When the H$_\text{i}$-Hf$_\text{Zr}$ associate in m-ZrO$_{2}$ (charge -1, atom: O with 1 Hf at 2.09 Å and 3 Zr at 2.14 to 2.32 Å, 2.1 Å from the defect) is calculated with r²SCAN, the ground-state partial charge on oxygen from Bader analysis is -1.34 e and the Δq$_{Bader}$(O) relative to the pristine bulk is 0.02 e.